First-principles data

Calculations on Li8Sr8Mg2Ga8Al13SiN31 (space group P1) with r2SCAN meta-GGA yield an average volume per atom of 12.0 Å^3/atom.
Calculations on Na₂Mg₂Zr₄Ru₃ (space group I4/mmm) with r2SCAN meta-GGA yield an average volume per atom of 21.6 Å^3/atom.
With G0W0@r²SCAN (with r²SCAN's spin-orbit coupling added), we obtain for NaZnAs (space group P4/nmm) a theoretical minimum direct band gap (G0W0+SOC) of 1.39 eV and a theoretical direct QP gap minus fundamental QP gap (G_0W_0, SOC included) of 0.00 eV.
With an optimally tuned hybrid (PBE-based, with a spin-orbit correction), we obtain for BaTiTeO₆ (space group P312) a theoretical direct–fundamental bandgap difference (optimally tuned hybrid functional) of 0.00 eV.
Calculations on strontium orthotellurate (space group P2₁/c) with HSE06 hybrid DFT yield a formation enthalpy of -2.37 eV atom⁻¹.
Calculations on Al₂Cr₃N₆(112̄2) surface (space group P6₃22) with r2SCAN meta-GGA yield a work function of 5.19 eV.
Calculations on BaCu₁₁Al₂ (space group Ibam) with r2SCAN meta-GGA yield a shear modulus of 39 GPa and an E of 103 GPa.
With HSE06 hybrid DFT, we obtain for LiMn14S14I (space group I-4) a formation enthalpy of -1.18 eV atom⁻¹.
With r²SCAN+rVV10, we obtain for Y₃Bi₅O₈I₈ (space group Cmm2) a shear modulus of 23 GPa and an E of 58 GPa.
Calculations on Be₂GaPN₄ (space group I4̄) with r2SCAN meta-GGA yield a theoretical E_gap of 4.44 eV.
Calculations on Y₂IrO₆(102̄) surface (space group P2₁/c) with r2SCAN meta-GGA yield a H₂O adsorption energy (ΔE_ads) at a cationic metal or metalloid center of -1.23 eV, a NH₃ adsorption energy (ΔE_ads) at a cationic metal or metalloid center of -1.28 eV and an E_ads(H₂O) − E_ads(NH₃) on a metal or metalloid ion of 0.05 eV.
Calculations on bismuth(III) arsenate (space group C2/c) with r2SCAN meta-GGA yield an ε∞ (r2SCAN) of 5.65.
Calculations on Mg₅Ag₉ (space group Cm) (spin-paired calculation) with r2SCAN meta-GGA yield an average volume per atom of 17.7 Å^3/atom.
With r2SCAN meta-GGA, we obtain for Hf₃WC₄ (space group P6₃/mmc) a formation enthalpy of -0.84 eV atom⁻¹.
With the study of doping limits (r²SCAN+rVV10, against HSE06's band edges), we obtain for WP₈O₁₄ (space group R3̄m) a p-type dopability limit above the valence band edge of -0.06 eV.
Calculations on CoPt(0001) surface (space group P6₃/mmc) with r2SCAN meta-GGA yield a work function of 4.95 eV.